First-principles data

Calculations on SrMgFe₄O₈ (space group P3̄1m) with HSE06 yield a magnetic moment of 0.00 μB/atom.
With PBEsol, we obtain for MgHfFe2Si2H2 (space group P4mm) (remark: the magnetic order is undecided) a magnetic moment of 0.26 μB/atom.
Calculations on CrNbO₅ (space group P1̄) with r2SCAN+U+rVV10 (remark: the magnetic order is undecided) yield a magnetic moment of 0.14 μB/atom.
Calculations on RbSrBr₃ (space group Pnma) with r2SCAN yield a magnetic moment of 0.00 μB/atom.
Calculations on ZnTaN₂ (space group Immm) with r2SCAN yield a magnetic moment of 0.00 μB/atom.
With HSE06, we obtain for Fe₆WO₁₂ (space group R3̄) a magnetic moment of 0.00 μB/atom.
Calculations on MgMn2C (space group P63/mmc) with r2SCAN yield a magnetic moment of 0.00 μB/atom.
With r2SCAN+U, we obtain for Ti2Ge2O5 (space group P2221) a magnetic moment of 0.00 μB/atom.
Calculations on Be₂B₂O₅ (space group C2) with r2SCAN yield a magnetic moment of 0.00 μB/atom.
With r2SCAN+U, we obtain for NiIn₂O₅ (space group C2/c) a magnetic moment of 0.00 μB/atom.
Calculations on CdAu₂GeTe₄ (space group I4̄2m) with r2SCAN yield a magnetic moment of 0.00 μB/atom.
Calculations on Er₄Mn₃Ni₁₃B₄ (space group Amm2) with r2SCAN (remark: 4f moments left out) yield a magnetic moment of 0.00 μB/atom.
Calculations on MoP₂S₂ (space group P3m1) with r2SCAN+rVV10 yield a magnetic moment of 0.00 μB/atom.
Calculations on zinc-blende BeS (space group F-43m) with r2SCAN yield a magnetic moment of 0.00 μB/atom.
With r2SCAN, we obtain for Sr₂YAlO₅ (space group C2/m) a magnetic moment of 0.00 μB/atom.
Calculations on BaSc₂(SeO₃)₄ (space group P1̄) with r2SCAN+rVV10 yield a magnetic moment of 0.00 μB/atom.
Calculations on ScFe (space group Pmc2₁) with r2SCAN (remark: the magnetic order is undecided) yield a magnetic moment of 0.81 μB/atom.
With revTPSS, we obtain for B20 CoSi (space group P2₁3) a magnetic moment of 0.00 μB/atom.
Calculations on MgIn2GeO6 (space group R3) with r2SCAN+U yield a magnetic moment of 0.00 μB/atom.
With r2SCAN, we obtain for YFeO3 (space group R3m) a magnetic moment of 0.00 μB/atom.
Calculations on Ba₃SrO₃ (space group P2₁/m) with r2SCAN (remark: the magnetic order is undecided) yield a magnetic moment of 0.04 μB/atom.
Calculations on VMoI₆ (space group P4₂/m) with r2SCAN+U+rVV10 yield a magnetic moment of 0.00 μB/atom.
Calculations on AgRuO(PO₄) (space group P2₁2₁2₁) with HSE06+D3 yield a magnetic moment of 0.00 μB/atom.
Calculations on Co₃ZnGa₃ (space group Pmc2₁) with r2SCAN yield a magnetic moment of 0.00 μB/atom.
With r2SCAN+U, we obtain for ZnMnO2 (space group Pca21) a magnetic moment of 0.00 μB/atom.
Calculations on K₆Ag₆BrF₂₃ (space group Fmm2) with r2SCAN yield a magnetic moment of 0.00 μB/atom.
Calculations on AuGaHfS₄ (space group Imma) with r2SCAN+rVV10 yield a magnetic moment of 0.00 μB/atom.
Calculations on Rb₃Ti₄F₁₆ (space group P4̄m2) with r2SCAN (remark: the magnetic order is undecided) yield a magnetic moment of 0.13 μB/atom.
Calculations on YSn₂TaN₄ (space group C2/c) with r2SCAN+rVV10 yield a magnetic moment of 0.00 μB/atom.
Calculations on Zn₂PdIrS₅ (space group Pm) with r2SCAN+rVV10 yield a magnetic moment of 0.00 μB/atom.
Calculations on Cu₅Sc₂AlF₂₄ (space group P2/m) with r2SCAN+U yield a magnetic moment of 0.00 μB/atom.
With r2SCAN+rVV10, we obtain for MgZrSe₃ (space group P2₁/m) a magnetic moment of 0.00 μB/atom.